Calculated properties

HSEsol gives the Zn_Ru[0] defect (next to 6 Ru, 6 Si and 2 Zn) in Ru6ZnSi5 (space group C2/m) (supercell of 24 atoms) a density of states within about 0.4 eV of the Fermi level of 0.188 states/eV per atom.
r2SCAN meta-GGA predicts that Zn substituting for Cu (next to 8 Cu and 4 Pt) in Pt2AuCu5 (space group I4/mmm) (1 in 20) has a substitution energy of -0.72 eV.
HSE12s predicts that ordered CdS0.2Te0.8 (space group I-4m2) has a computed band gap of 1.49 eV.
DFT-LDA predicts that CoNiCuAl2 (space group P3m1) (remark: doubtful: it includes the strain energy of another functional's geometry) has an energy of formation of -0.29 eV/atom.